Simulation summary

tetragonal Pb4SnS3Se2 (space group I4mm, no. 107) by PBEsol (remark: without LO-TO splitting) => highest zone-center phonon frequency 201 cm⁻¹
monoclinic In2Se2S (space group Cm, no. 8) by rVV10 => lowest optical phonon at the zone centre (negative if imaginary) 29.91 cm⁻¹
monoclinic ordered WSe0.25Te1.75 (space group Cm, no. 8), +1.6% uniaxial strain along [001] by HSE06 => calculated smallest direct gap 1.175 eV
PdNi4Zn5 (space group P4/mmm) by r2SCAN => density 9.209 g/cm³, mean distance to the nearest neighbour 2.495 Å, lattice constant a 2.764 Å, lattice constant c 15.77 Å, mean distance from the Pd site to its 8 nearest neighbours 2.638 Å
monoclinic HgIn2Te2Se2 (space group P2, no. 3) by PBEsol => mean electron effective mass 0.07 electron masses
AgCo7 (space group P4/mmm) by r2SCAN => largest spin moment on one atom 1.968 μB
rhombohedral ordered Mg0.4Cd0.4Hg0.2Te (space group R3m, no. 160) by PBEsol => bulk modulus 39 GPa
rhombohedral TiTaW2Mo4 (space group R-3m, no. 166) by r2SCAN+rVV10 => density of states within about 0.2 eV of the Fermi level 0.575 states/eV per atom
monoclinic Ni4ZnSb (space group C2/m, no. 12) by LDA => density of states within about 0.2 eV of the Fermi level 0.659 states/eV per atom
tetragonal VPd2Ni (space group P4/mmm, no. 123), on the lattice of VPd2Au by PBEsol+SOC => net magnetic moment 0.00 μB per atom
monoclinic Sc6As2PSe3 (space group C2/m, no. 12) by PET-MAD-S 1.6 (machine-learned potential) => volume 20.1 Å³ per atom
tetragonal MgZrIn6 (space group P4/mmm, no. 123) by PBEsol (remark: without LO-TO splitting) => highest zone-center phonon frequency 182 cm⁻¹
orthorhombic BiMoN3 (space group Cmcm, no. 63) by r2SCAN => hole mass (harmonic mean over directions) 0.936 m_e
tetragonal ZnPbP2 (space group I-42d, no. 122) by PET-OMat-S+D3(BJ) (machine-learned potential) => volume 23.6 Å³ per atom
tetragonal Cs2KZrOBr5 (space group I4mm, no. 107) by evGW0@PBEsol => calculated smallest direct gap 5.977 eV
hexagonal GaP (space group P-6m2, no. 187) by LDA => formation energy 0.06 eV per atom [lab value: GaP (F-43m): formation enthalpy = -24 kcal/mol (298 K)]
rhombohedral FeAuF6 (space group R-3, no. 148), on the lattice of RuAuF6 by PBEsol (remark: without LO-TO splitting) => highest zone-center phonon frequency 504 cm⁻¹
orthorhombic TaPt2 (space group Immm, no. 71) by r2SCAN+SOC => density of states within about 0.2 eV of the Fermi level 0.512 states/eV per atom, mean Fermi velocity 5.976 10⁵ m/s
monoclinic Na2CuAg3Cl6 (space group C2, no. 5), -3.6% biaxial strain in the (100) plane by PBEsol => lattice constant b 5.807 Å, lattice constant c 7.849 Å, density 3.640 g/cm³, mean distance to the nearest neighbour 2.442 Å, longest distance from Na to its first shell of neighbours 2.662 Å
cubic Sc4Sb3Se (space group Pm-3m, no. 221) by r2SCAN => electron-phonon coupling constant λ 0.223, electrons' mean free path at 300 K 9.623 nm
MoNi5 (space group Cmmm) by HSE06 (remark: without LO-TO splitting) => highest zone-center phonon frequency 274 cm⁻¹
tetragonal KAuSe2 (space group P4/mbm, no. 127), -3% biaxial strain in the (100) plane, other dimensions held by HSE06 => lowest optical phonon at the zone centre (negative if imaginary) 21.04 cm⁻¹
PdSn (space group P63/mmc) by r2SCAN => lowest optical phonon at the zone centre (negative if imaginary) 104.4 cm⁻¹, resistivity from phonons at 300 K (in the basal plane) 10.46 μΩ cm, resistivity from phonons at 300 K (along c) 19.39 μΩ cm, electron-phonon coupling constant λ 0.529, electrons' mean free path at 300 K 8.624 nm
tetragonal MgRuPd2 (space group P4/mmm, no. 123) by rSCAN => calculated band gap 0.00 eV